monoclinic C1 Hf3 N2 (space group C2/m, monoclinic), substitutional Cl on the C site (Cl(C)), site fraction 1/5 by PET-OMat-S (machine-learned potential) => energy of substitution 3.00 eV